Simulation summary

Calculations on the (100) surface of lanthanum copper gold germanide (LaCuAuGe2) (I-4m2, No. 119) (t_film = 10.7 Å) with GGA-PBEsol yield a density of electronic states g(E) within roughly 0.2 eV on either side of the Fermi level of 0.418 states/eV per atom.
Calculations on the (110) surface of scandium nickel gallium germanide (Sc4Ni2GaGe4) (C2/m, No. 12) (t_film = 11.4 Å) with r²SCAN yield a density of electronic states g(E) within roughly 0.2 eV on either side of the Fermi level of 0.557 states/eV per atom.
With HSE, we obtain for a neutral V_C center (site 1 of 4) in hafnium tantalum carbide (Hf5Ta2C7) (C2/m, No. 12) (calculated in a cell of 42 atoms) a density of electronic states g(E) within roughly 0.4 eV on either side of the Fermi level of 0.188 states/eV per atom.
With r²SCAN, we obtain for MoCo8 intermetallic (I4/mmm, No. 139) a density of electronic states g(E) within roughly 0.2 eV on either side of the Fermi level of 1.003 states/eV per atom, a spin polarization near EF of -15.23 % and a largest local spin magnetic moment μ_spin of 1.810 μB.
With vdW-DF2, we obtain for a Mo_V center (site 2 of 3) in pentavanadium octasulfide (V5S8) (C2/m, No. 12) (1 out of 10) (remark: doubtful: the cells may be in different spin or electronic states, so their differences needn't come from the stated change) a total magnetic moment per cell of 10.04 μB.
Calculations on W4Sn2TeS7Se4 (P1, No. 1) with rev-vdW-DF2 yield a formation enthalpy of -0.45 eV per atom.
Calculations on an Ir_Se center in beta-indium monoselenide (1 out of 16) with r2SCAN+D3(BJ) yield a largest local spin magnetic moment μ_spin of 0.305 μB.
With TASK, we obtain for the (001) surface of NaPrO2 (I41/amd) (5.4 Å film) a conduction band minimum below the vacuum level of 0.92 eV.